DFT results

amorphous In-Ga-Zn-O (In:Ga:Zn = 2:1:3), O atom (bonded to 2 In and 2 Zn; 3.97 Å from the defect) at an O vacancy (charge 0; the missing O was bonded to 1 In and 2 Zn; nearest metals In at 1.2 Å, Zn at 2.3 Å, Zn at 2.4 Å, In at 3.0 Å and Zn at 3.1 Å) by r2SCAN (remark: such values missed their lab check; a learned potential made the glass; includes a lasting rearrangement of the glass) => ¹⁷O quadrupole coupling constant (C_Q) 2.28 MHz, EFG asymmetry parameter η 0.11
Mg-doped m-Hf0.5Zr0.5O2 (P21/c), 3.12 cat% Mg, with 1.56% compensating O vacancies, lattice-matched to the polar phase's (001) plane under -3% biaxial strain, own minimum-energy orientation, cation disorder from a single Zr16Hf15MgO63 SQS by PBEsol (remark: not checked against measurements) => pseudocubic lattice parameter, shortest axis 4.882 angstrom, intermediate edge length of the pseudocubic cell 5.077 angstrom, longest edge of the pseudocubic cell 5.404 angstrom
gas-phase reaction Cu(hfac)(py) → Cu(hfac) + pyridine, hfac: hexafluoroacetylacetonato, py: pyridine by a collision-limit estimate on ωB97M-V//PBE0-D3(BJ) (remark: not checked against measurements) => common logarithm of an upper bound on the high-pressure-limit rate constant in s⁻¹ at 200 °C 2.1, common logarithm of an upper bound on the high-pressure-limit rate constant in s⁻¹ at 300 °C 5.0, common logarithm of an upper bound on the high-pressure-limit rate constant in s⁻¹ at 400 °C 7.0
bare Mo(110) surface, reaction Mo(cht)(CO)3 → Mo(cht)(CO)2* + CO* (Mo(cht)(CO)3 = tricarbonyl(cycloheptatriene)molybdenum) at a full inhibitor layer of pyridine (bound by pyridine → C5H4N* + ½ H2; 4.6 per nm²), lateral cell area 1.54 nm², under 10 Pa of gas by transition-state theory on optB88-vdW//r2SCAN+rVV10 (remark: not checked against measurements; a spectator ligand has slipped on or left its metal; from a constrained structure, not a true saddle; the inhibitors move aside, over an unknown barrier; the top may be a constrained point on the way into the layer; with estimated vibrations) => log10 of the net rate per site in s⁻¹ at 150 °C, ignoring competing reactions -35.5, log10 of the net rate per site in s⁻¹ at 250 °C, ignoring competing reactions -29.4, log10 of the net rate per site in s⁻¹ at 350 °C, ignoring competing reactions -25.2
Cl-terminated Ge(001)-(2×1), neutral As atom on Ge's site, 1.28 nm² slab cell by r2SCAN+rVV10 => bond-averaged d(As–host) for As in the surface atomic layer 2.55 angstrom, mean As–host bond length with As one atomic layer below the topmost layer 2.51 angstrom, mean length of the As atom's bonds to the host (in the third atomic layer (between the dimer rows)) 2.52 Å, mean length of the As atom's bonds to the host (in the third atomic layer (under a dimer row)) 2.49 Å, mean length of the As atom's bonds to the host (in the fourth atomic layer (between the dimer rows)) 2.52 Å, mean length of the As atom's bonds to the host (in the fourth atomic layer (under a dimer row)) 2.48 Å
monoclinic ZrO2 (space group P21/c), C on O's site, charge +1, spin 1/2, on the O site with 3 Zr at a mean 2.09 Å, about C1 symmetry by DD-PBE0 on HSE06 geometries (remark: this charge is never the stable one) => net unpaired spin on all carbon atoms combined 0.62 electrons, net unpaired spin on all oxygen atoms combined 0.26 electrons, net unpaired spin on all zirconium atoms combined 0.13 electrons
TMS-capped α-cristobalite SiO2(101) (2.4 OTMS/nm², 2.4 OH/nm²), etch step (*O)Si(CH3)3 + HF(g) → *OH + SiF(CH3)3(g) (HF breaking the last Si-O back bond), lateral cell area of 1.63 nm² by transition-state theory on r2SCAN+rVV10 (remark: this method missed its lab check on barriers) => log10 of the rate in s⁻¹ at which a free site reacts over the barrier with the gas at 1 Torr, 25 °C -10.5, log10 of the rate in s⁻¹ at which a free site reacts over the barrier with the gas at 1 Torr, 250 °C -5.1, log10 of the rate in s⁻¹ at which a free site reacts over the barrier with the gas at 1 Torr, 600 °C -2.1, log10 k (k in s⁻¹) at 25 °C, starting from the adsorbed state -9.9, log10 k (k in s⁻¹) at 250 °C, starting from the adsorbed state -0.2, log10 k (k in s⁻¹) at 600 °C, starting from the adsorbed state 4.9
decomposition of adsorbed SiHBr to adsorbed SiH and adsorbed Br on silicon-terminated TiSi(210) (indexed with b < c < a) by harmonic transition-state theory on optB88-vdW//rev-vdW-DF2 (remark: the same calculation in rev-vdW-DF2 missed its lab check on barriers) => lg(k_fwd/s⁻¹) at 200 °C 11.5, lg(k_fwd/s⁻¹) at 300 °C 11.7, lg(k_fwd/s⁻¹) at 400 °C 11.9, base-10 logarithm of the per-site reverse rate constant in s⁻¹ at 300 °C and unit coverages 11.2
clean TiN(100) surface, reaction MeSH → SMe* + H* (by S-H scission, with the H going to the surface's N; MeSH = methanethiol), lateral cell area: 1.16 nm² by r2SCAN+rVV10 => H–N separation at the saddle point for the bond that forms 1.44 angstrom, d_TS(S–H) of the bond cleaved in the reaction 1.54 angstrom, TS imaginary frequency (lower bound) 754 cm-1
gas-phase dissociation AsH2Ph⁺ → AsH2 + Ph⁺ by ωB97M-V//ωB97X-D3(BJ) (remark: not checked against measurements) => fragmentation energy at 0 K 2.72 eV
gaseous GeMe2I2, name: diiododimethylgermane by ωB97M-V//ωB97X-D3(BJ) => I 5p character of the vertically ionized orbital 99 %, RMS radius of the vertically ionized orbital 2.5 angstrom
Lu-substituted wurtzite AlN (16.7% cation-site substitution), (0001)-oriented film at -3% biaxial strain, single Al40Lu8N48 special quasirandom structure by LDA (remark: not checked against measurements) => static dielectric constant in the c-plane, strain-clamped 8.69, ε_33^S (static) 10.18
gas-phase reaction BCl2(OiPr) → BCl2(OH) + propene by CCSD(T)//PBE0-D3(BJ) (remark: not checked against measurements) => ΔrH(298 K) 67.0 kJ mol⁻¹
indium gallium zinc oxide InGaZnO4 (space group P2/m, #10), vanadium incorporated on the Ga sublattice, cations ordered, energetically most favourable configuration at each charge by HSE06 (remark: not checked against measurements) => trace of the relaxation volume tensor for q = +2, E_F at the VBM 6.1 Å3, defect relaxation volume in charge state +2 at E_F = E_CBM 13.5 Å3, sensitivity of the defect formation energy to biaxial tensile strain in the (001) plane, charge state +2, electron chemical potential at the VBM 118 meV/%, strain derivative of the defect formation energy under uniaxial tension along [100], charge state +2, Fermi level at the VBM 16 meV/%
gaseous AlBr3(OH2) by PBE0-D3(BJ) => molecular dipole moment 4.78 D, HOMO eigenvalue -8.07 eV, calculated HOMO–LUMO gap 6.67 eV, ZPE 76.5 kJ mol⁻¹, standard entropy S° at 298 K 406 J/(mol K), strongest IR band position (harmonic) 548 cm-1
(100)-oriented Si0.5Ge0.5 with a 2×1 surface whose dimer atoms each carry one H, etch step (*Ge)(*GeH)(*Si)SiF + HF(g) → (*GeH)(*Si)SiF2 + *GeH (HF breaking the Si-Ge back bond), initial d(Si–F) = 1.61 Å, d(Si–Si) = 2.36 Å, d(Si–Ge) = 2.39 and 2.46 Å at the reacting Si, 2.39 Å bond cleaved, 1.22 nm² supercell by r2SCAN+rVV10 (remark: one random arrangement of the alloy) => Si-F distance at the transition state (a bond that the reaction forms) 1.93 Å, Ge-H distance at the transition state (a bond that the reaction forms) 1.89 Å, scissile F–H bond length in the transition structure 1.09 angstrom, scissile Si–Ge bond length in the transition structure 2.82 angstrom, lower bound on the magnitude of the TS imaginary frequency 552 cm-1